DFT results

- Sc3Mn2PdGe3 (Amm2), (010) surface, 11.3 Å film: DFT (PBEsol) (remark: not the ground state) workfunction 3.5 eV